First-principles data

At the PBE+D3(BJ) level, ordered W$_{0.5}$Mo$_{0.5}$S$_{2}$ (P-6m2, #187) ([0001] axis strained uniaxially by +2.4%) shows an ε$_{s}$ of 12.
At the r²SCAN level, ordered GaP$_{0.5}$As$_{0.5}$ (Pmn2$_{1}$, #31) (under biaxial strain of +2% in the (001) plane, other dimensions fixed) (remark: doubtful) shows an ε$_{s}$ of 13.